DFT results

formula & symmetry & theory & result \\
\hline
ZnZrSb2 & Amm2 & r2SCAN & reflectance at a wavelength of 450 nm 48 %; reflectance at a wavelength of 550 nm 54 %; reflectance at a wavelength of 633 nm 51 %; reflectance at a wavelength of 650 nm 50 % \\
YMoB4 & Pbam & r2SCAN & Vzz(Y) -4.03 ×10²¹ V/m²; asymmetry parameter of the electric field gradient at Y 0.53; Vzz(Mo) -2.86 ×10²¹ V/m²; asymmetry parameter of the electric field gradient at Mo 0.39; abs(CQ) for Mo 1.52 MHz; highest Mo NQR frequency 0.444 MHz \\
CaGeF4 & Amm2 & r2SCAN & abs(CQ) for Ge 10.0 MHz; highest Ge NQR frequency 1.64 MHz; Vzz(F) 5.39 ×10²¹ V/m²; asymmetry parameter of the electric field gradient at F 0.70 \\
Au3AgZr4 & P4mm & r2SCAN & λ at the reflectance dip 700 nm; reflectivity at the dip 48 % \\